rev-vdW-DF2//r²SCAN+rVV10 run on amorphous Si3N4 with 4.3 NH2 and 4.3 NH per nm², reaction N-H* + SiH3(NiPr2) → N-SiH3* + HNiPr2 (first ligand exchange), 1.16 nm² cell (remark: not checked against measurements; one patch of a glass that a learned potential made) finished: adsorption energy before reaction (negative if bound) = -0.63 eV
r²SCAN+rVV10 run on (100) silicon with a 2×1 dimer reconstruction and every dimer atom singly H-terminated, etch step (*Si)2(*SiH)SiBr + HBr(g) → (*Si)(*SiH)SiBr2 + *SiH (HBr breaking the Si-Si back bond), 1.18 nm² cell (remark: not checked against measurements) finished: adsorption energy before reaction (negative if bound) = -0.18 eV, reaction energy (from the separated reactants to the product) = -0.06 eV
rev-vdW-DF2//r²SCAN+rVV10 run on fluorinated anatase TiO2(101) with 5.2 terminal and 5.2 bridging F per nm², etch step *TiF2 + HF(g) → *TiF2-F + H (on 1 O) (HF splitting its H-F bond), 1.16 nm² cell (remark: not checked against measurements) finished: adsorption energy before reaction (negative if bound) = -0.20 eV, reaction energy (from the separated reactants to the product) = 0.54 eV
r²SCAN+rVV10 run on pristine MgO(100) surface, reaction ZnEt2 → ZnEt* + Et* (dissociative adsorption), 1.41 nm² cell (remark: not checked against measurements) finished: adsorption energy before reaction (negative if bound) = -0.94 eV
rev-vdW-DF2//r²SCAN+rVV10 run on Si0.5Ge0.5(100)-(2×1), with one Cl on each dimer atom, etch step (*Ge)(*Si)GeCl2 + H(g) → (*Ge)GeHCl2 + *Si• (H• breaking the Ge-Si back bond, from the Ge side; once the site has reacted with 1 Cl2), at a site with one Ge that starts bonded to Cl at 2.18, Cl at 2.27, Si at 2.44 and Ge at 2.52 Å, whose 2.44 Å bond breaks, 1.22 nm² cell (remark: not checked against measurements; includes the strain of a crowded layer; one random arrangement of the alloy) finished: adsorption energy before reaction (negative if bound) = -0.07 eV, reaction energy (from the separated reactants to the product) = -1.46 eV, reaction energy (from the separated reactants to the product, at the best site found) = -2.00 eV
RPBE//r²SCAN+rVV10 run on hydroxylated m-HfO2(-111) slab carrying 2.3 terminal OH, 2.3 bridging OH and 2.3 H2O per square nanometre, reaction O-H* + Hf(NEtMe)4 → O-Hf(NEtMe)3* + HNEtMe (first ligand exchange), 1.31 nm² cell (remark: not checked against measurements; includes a rearrangement of the surface; other bonds change too) finished: adsorption energy before reaction (negative if bound) = 1.02 eV
rev-vdW-DF2//r²SCAN+rVV10 run on 4H-SiC(000-1) with single-bilayer steps and hydrogen passivation everywhere but the reaction site, reaction H(g) + F* → HF(g) (abstraction by a radical) at a surface Si atom at a step's edge, a neighbouring Si bears H, 2.62 nm² cell (remark: not checked against measurements) finished: adsorption energy before reaction (negative if bound) = -0.09 eV, reaction energy (from the separated reactants to the adsorbed products, before desorption) = 0.09 eV, desorption energy of the gaseous product = 0.41 eV
rev-vdW-DF2//r²SCAN+rVV10 run on diamond(111) covered with H, reaction SiH3(g) + H* → SiH4(g) (abstraction by a radical) at a surface C atom, 0.88 nm² cell (remark: not checked against measurements) finished: adsorption energy before reaction (negative if bound) = -0.18 eV, reaction energy (from the separated reactants to the separated products) = 0.44 eV, reaction energy (from the separated reactants to the adsorbed products, before desorption) = 0.28 eV, desorption energy of the gaseous product = 0.16 eV
rev-vdW-DF2//r²SCAN+rVV10 run on clean InAs(001)-β2(2×4), reaction Zn(CH3)2(g) → ZnCH3* + CH3* (dissociative adsorption; ZnCH3 goes to the As atom and CH3 to the In atom) at a threefold atom at the trench's edge and the dimer atom that it bears (bare In and bare As), 2.96 nm² cell (remark: not checked against measurements) finished: adsorption energy before reaction (negative if bound) = -0.56 eV, reaction energy (from the separated reactants to the product) = -0.75 eV
HSE06-D3(BJ)//r²SCAN+rVV10 run on hydroxyl-covered β-Ga2O3(010) surface bearing 5.8 terminal and 5.8 bridging OH groups nm⁻², reaction O-In(acac)2* + H2O → O-In(OH)(acac)* + Hacac (co-reactant's ligand exchange; following O-H* + In(acac)3 → O-In(acac)2* + Hacac; the grafted In is bonded to one O and two OH of the surface), 1.37 nm² cell (remark: not checked against measurements; the reference surface relaxed to a lower form) finished: adsorption energy before reaction (negative if bound) = -0.87 eV, reaction energy (from the separated reactants to the separated products) = 0.65 eV, reaction energy (from the separated reactants to the separated products, at the best site found) = 0.14 eV, reaction energy (from the separated reactants to the adsorbed products, before desorption) = 0.54 eV, desorption energy of the gaseous product = 0.10 eV
HSE06-D3(BJ)//r²SCAN+rVV10 run on clean AlN(000-1) with a 2×2 Al-adatom reconstruction, reaction GaCl3(g) → GaCl2* + Cl* (dissociative adsorption; GaCl2 goes to the N rest atom and Cl to the Al adatom) at an adatom and the nearest rest atom (bare Al and bare N), 1.00 nm² cell (remark: not checked against measurements) finished: adsorption energy before reaction (negative if bound) = -5.67 eV
ωB97M-V//r²SCAN+rVV10 run on silanol-terminated SiO2(101) in the α-cristobalite structure, α_OH = 4.9 OH/nm² (single silanols only), reaction O-TaCl4* + AlHMe2 → O-TaHCl3* + AlMe2Cl (ligand swap with a co-reactant; following O-H* + TaCl5 → O-TaCl4* + HCl; the grafted Ta is bonded to one O and one OH of the surface), 1.63 nm² cell (remark: not checked against measurements; that state lies past the path's highest saddle) finished: adsorption energy before reaction (negative if bound) = -1.42 eV
RPBE//r²SCAN+rVV10 run on Ir(111) surface, no adsorbates or surface termination groups, reaction CCTBA → CO* + C11H10Co2O5* (dissociative adsorption), 1.02 nm² cell (remark: not checked against measurements) finished: adsorption energy before reaction (negative if bound) = 0.65 eV, reaction energy (from the separated reactants to the product) = -0.21 eV
rev-vdW-DF2//r²SCAN+rVV10 run on ScF3(100) at its fivefold site, ligand transfer F* + Zn(CH3)2 → CH3* + ZnF(CH3), which hands CH3 to a top Sc atom (originally bonded to 5 F), 1.62 nm² cell (remark: not checked against measurements) finished: adsorption energy before reaction (negative if bound) = -0.81 eV, reaction energy (from the separated reactants to the separated products, in the surface's lowest form found) = 1.81 eV
ωB97M-V//r²SCAN+rVV10 run on chlorinated α-Al2O3(0001) with terminal Cl at 5.1 nm⁻² and bridging OH at 5.1 nm⁻², reaction O-H* + GaMe3 → O-GaMe2* + CH4 (first ligand exchange), 1.37 nm² cell (remark: not checked against measurements) finished: adsorption energy before reaction (negative if bound) = -0.47 eV
rev-vdW-DF2//r²SCAN+rVV10 run on a-Ta2O5 slab with a surface OH concentration of 4.7 per nm², reaction O-TiCl3* + H2O → O-TiCl2(OH)* + HCl (co-reactant's ligand exchange; following O-H* + TiCl4 → O-TiCl3* + HCl; the grafted Ti is bonded to two O and one OH of the surface), 1.27 nm² cell (remark: not checked against measurements; one patch of a glass that a learned potential made) finished: adsorption energy before reaction (negative if bound) = -0.82 eV, reaction energy (from the separated reactants to the separated products) = 0.22 eV, reaction energy (from the separated reactants to the separated products, at the best site found) = 0.03 eV, reaction energy (from the separated reactants to the adsorbed products, before desorption) = -0.23 eV, desorption energy of the gaseous product = 0.45 eV
r²SCAN+rVV10 run on OH-covered bixbyite Y2O3(111), bridging OH site density 3.1 per nm², reaction O-H* + Ti(NMe2)4 → O-Ti(NMe2)3* + HNMe2 (first ligand exchange), 1.94 nm² cell (remark: not checked against measurements; other bonds change too) finished: adsorption energy before reaction (negative if bound) = -2.27 eV
r²SCAN+rVV10 run on hydroxylated hexagonal-phase La2O3 (0001) (OH coverage = 10.0 nm⁻²), reaction O-H* + ZrCl4 → O-ZrCl3* + HCl (first ligand exchange), 1.20 nm² cell (remark: not checked against measurements; a more strongly bound state lies off this path; other bonds change too) finished: adsorption energy before reaction (negative if bound) = -3.68 eV
r²SCAN+rVV10 run on CuCl(110) facet, ligand transfer Cl* + HI → I* + HCl, which hands I to a top Cu atom (originally bonded to 3 Cl), 1.60 nm² cell (remark: not checked against measurements; the whole slab distorted, so it may not be the real surface) finished: adsorption energy before reaction (negative if bound) = -0.47 eV, reaction energy (from the separated reactants to the separated products) = -0.45 eV, reaction energy (from the separated reactants to the adsorbed products, before desorption) = -0.29 eV, reaction energy (from the separated reactants to the separated products, in the surface's lowest form found) = -0.56 eV
HSE06-D3(BJ)//r²SCAN+rVV10 run on otherwise clean GaSb(110), reaction AsH3(g) + Cl* → AsH2* + HCl(g) (exchange with a surface group; the molecule's H atom bonds to the surface group's Cl atom, and the rest of the molecule stays on the surface) at a surface Ga atom, a neighbouring Sb bears H, 1.58 nm² cell (remark: not checked against measurements) finished: adsorption energy before reaction (negative if bound) = -1.01 eV, reaction energy (from the separated reactants to the separated products) = 0.41 eV, reaction energy (from the separated reactants to the adsorbed products, before desorption) = -0.19 eV, desorption energy of the gaseous product = 0.60 eV
HSE06-D3(BJ)//r²SCAN+rVV10 with a ωB97M-V cluster correction run on otherwise H-passivated Ge(001)-2×1 surface, reaction SiH3CH3(g) → SiH2CH3* + H* (dissociative adsorption; SiH2CH3 goes to the Ge atom and H to the Sn atom) at the two atoms of one dimer (bare Ge and bare Sn), 2.56 nm² cell (remark: not checked against measurements) finished: adsorption energy before reaction (negative if bound) = -0.58 eV, reaction energy (from the separated reactants to the product) = -1.53 eV
r²SCAN+rVV10 run on clean AlAs(001)-c(4×4)β, reaction AsH2C(CH3)3(g) → AsHC(CH3)3* + H* (dissociative adsorption) at the two atoms of one dimer (bare As and bare As), the dimer is the middle one of its block, 1.28 nm² cell (remark: not checked against measurements) finished: adsorption energy before reaction (negative if bound) = -0.50 eV, reaction energy (from the separated reactants to the product, at the best site found) = -0.73 eV
ωB97M-V//r²SCAN+rVV10 run on β-ZrF4 (-111) surface, ligand transfer F* + SnCl4 → Cl* + SnFCl3, which hands Cl to a top Zr atom (originally bonded to 6 F), 1.80 nm² cell (remark: not checked against measurements) finished: adsorption energy before reaction (negative if bound) = -0.58 eV, reaction energy (from the separated reactants to the separated products) = 0.65 eV, reaction energy (from the separated reactants to the adsorbed products, before desorption) = -0.27 eV, desorption energy of the gaseous product = 0.92 eV
rev-vdW-DF2//r²SCAN+rVV10 run on a-InGaZnO4 slab with a surface OH concentration of 6.9 per nm², reaction OH* + MeOH → OMe* + H2O (surface group's replacement), 1.16 nm² cell (remark: not checked against measurements; one patch of a glass that a learned potential made) finished: adsorption energy before reaction (negative if bound) = -0.89 eV, reaction energy (from the separated reactants to the separated products) = 0.07 eV, reaction energy (from the separated reactants to the separated products, at the best site found) = -0.05 eV, reaction energy (from the separated reactants to the adsorbed products, before desorption) = -0.63 eV, desorption energy of the gaseous product = 0.69 eV